First-principles data

crystal & symmetry & system & method & remark & result \\
\hline
m-ZrO$_{2}$ (space group P21/c) with substitutional Y at 6.25% and Ce at 3.12% of cation sites plus charge-compensating vacancies at 1.56% of O sites & - & stress-free, one quasi-random Zr29Y2CeO63 cell & r2SCAN+rVV10 & - & mass density ρ 5.803 g/cm^3; effective polar phonon frequency ω$_{eff}$ 337 1/cm \\
monoclinic hafnium(IV) oxide & P2$_{1}$/c, no. 14 & tantalum at an interstitial site, net spin 1 μB at charge +2 and 0 μB at charge +1 & HSE06 & - & transition level ε(+2/+1) measured from the VBM 4.13 eV; transition level ε(+2/+1) measured down from the CBM 1.59 eV \\
the gas-phase dissociative ionization e⁻ + Ti(NEt2)2 → Ti(NEt2)⁺ (rearranged) + NEt2 + 2 e⁻ & - & - & r2SCAN-D4//ωB97X-D3(BJ) & not checked against measurements & thermodynamic threshold energy at 0 K 9.02 eV \\
amorphous SiO2 with 4.1 OH per nm² & - & band of the antisymmetric C-H stretch of CH2 bonded to two C (mixed with the antisymmetric C-H stretch of CH2 bonded to C and Si; one mode per cell) at the reacting site after the step O-H* + Si(nPr)Cl3 → O-Si(nPr)Cl2* + HCl, 1.5 nm² cell & PBEsol & one small patch, and a learned potential made the glass; the product may have lower forms & mean length of the bonds involved in the stretch 1.106 Å \\
bare TiN(100) surface & - & reaction [CH3O]* + Ru(EtCp)2 → EtCp* + [CH3O]Ru(EtCp)* (Ru(EtCp)2 = bis(ethylcyclopentadienyl)ruthenium) at a full inhibitor layer of trimethoxy(phenyl)silane (bound by SiPh(OMe)3 → SiC8H11O2* + CH3O*; 1.1 per nm²), less one molecule per cell,, 1.78 nm² cell & rev-vdW-DF2//r2SCAN+rVV10 & not checked against measurements; the separated products may be too high & ΔE$_{r}$ for non-interacting reactants going to non-interacting products 2.34 eV \\
hydroxylated α-Al$_{2}$O$_{3}$(0001) surface with 15.3 bridging OH groups per nm² & - & Cl atom (in AlClHO; bonded to Al; accepting an H bond from O) of the adsorbed product of the step O-AlCl2* + H2O → O-AlCl(OH)* + HCl (earlier: AlCl3 monomer binds at O-H and loses Cl as HCl), coverage 0.73 per nm² & r2SCAN ΔSCF on r2SCAN+rVV10 geometries & its lab check passed, but had no case like this; the product may have lower forms & Cl 2p3/2 binding energy (referenced to the vacuum level of the adsorbate-free surface, calibrated to one measured line) 202.43 eV \\
Hf2Ni & I4/mcm & r2SCAN structure & PBEsol & - & average carrier speed at the Fermi level 2.03 ×10⁵ m/s \\
amorphous InGaO_x (In/Ga = 3/1) & - & Ga atom (bonded to 4 O; to 5 O without the defect; 2.50 Å from the defect) at an O vacancy holding one H (charge -1; as H on metal; the missing O was bonded to 2 In and 2 Ga; nearest metals Ga at 2.0 Å, In at 2.2 Å, In at 2.4 Å, Ga at 2.5 Å and Ga at 3.3 Å) & LAK on r2SCAN geometries & such values missed their lab check; a learned potential made the glass; it may ionize in a larger cell; metals trap two of the electrons, and in HSE06 such forms are almost never as stable as charge +1; includes a lasting rearrangement of the glass & gallium-71 quadrupolar coupling C_Q -12.1 MHz \\
WO$_{3}$ (tungstia) & P2$_{1}$/c, no. 14 & lithium at an interstitial site & r2SCAN & - & distance between Li and its nearest neighbor O in the +1 charge state 2.09 Å \\
Ga-doped polar orthorhombic Hf$_{0.5}$Zr$_{0.5}$O$_{2}$ (Pca2₁) with Ga on 6.25% of cation sites and charge-compensating vacancies on 1.56% of O sites & - & (111) film at +2% biaxial strain, one quasi-random Hf15Zr15Ga2O63 cell, single domain, axis 1 the long one and 3 along the polarization as counted from fluorite & LDA & not checked against measurements & piezoelectric tensor element e31 -1.70 C/m²; piezoelectric tensor element e32 -1.70 C/m²; piezoelectric tensor element e15 -0.25 C/m²; piezoelectric tensor element e24 0.89 C/m² \\
the aqueous cleavage of the Si-Si bond of SiH2-SiH2 in the ring SiH2(SiH2)5 (a cluster model of amorphous silicon) by OH⁻ & - & 3 further explicit waters, etchant at 1 mol/L, associative path & ωB97M-V/SMD//B3LYP-D4 & this method missed its lab check & electronic part (gas phase) of the Gibbs activation barrier at 25 °C -96.8 kJ mol⁻¹; implicit solvation contribution to the free energy barrier at 25 °C 80.6 kJ mol⁻¹; contribution of the zero-point energy change to the free energy of activation at 25 °C 12.9 kJ mol⁻¹; ΔH‡_thermal (25 °C, excl. ZPE) -1.3 kJ mol⁻¹; −TΔS contribution to ΔG‡ at 25 °C 57.1 kJ mol⁻¹ \\
amorphous phase of In-Ga-Zn-O with 4:1:1 cation stoichiometry & - & In atom (bonded to 6 O; 3.78 Å from the defect) (the lower in coupling of 2 such) at an O vacancy holding two H (charge +2; as one H on metal and a hydroxyl; the missing O was bonded to 2 In, 1 Ga and 1 Zn; nearest metals In at 1.6 Å, Ga at 2.4 Å, In at 2.5 Å, Zn at 2.8 Å and In at 3.7 Å) & r2SCAN & such values missed their lab check, which had only other elements; a learned potential made the glass & QCC C_Q for In-115 -128 MHz; quadrupolar asymmetry parameter η$_{Q}$ 0.81 \\
polar Pca2₁ phase of ZrO$_{2}$ with 6.25 cat.% Ce & - & (111) film at +3% biaxial strain, one quasi-random Zr30Ce2O64 cell, lowest unconstrained path found for polarization reversal in 32 formula units & LDA & not checked against measurements; its saddle is one of uniform reversal & switching barrier E$_{b}$ 1.8 meV per formula unit \\
SiO2 on Si(001) (model 3) & - & added F atom (bonded to 1 Si at 1.61 Å; 0.7 Å into the amorphous SiO2 from the interface) at a Si dangling bond (backed by three Si) with added F (charge 0; 0.1 Å into the Si from the interface) in a stack & HSE06 & one small model of the interface & IAO atomic charge of fluorine in the electronic ground state -0.53 e \\
gas-phase dissociation Me2SO2⁺ → CH3SO2CH2 + H⁺ & - & parent molecule: dimethyl sulfone & ωB97M-V//ωB97X-D3(BJ) & not checked against measurements & dissociation energy at 0 K 7.42 eV \\
Mo(NH$_{2}$)Cl* decomposition to Mo(NH)Cl* + H* over Mo/N-terminated β-Mo$_{2}$N(001) & - & - & r2SCAN+rVV10//rev-vdW-DF2 & this method puts whole depositions too far uphill; the program warned about an electronic state & reaction energy at infinite separation of the adsorbed species -0.07 eV \\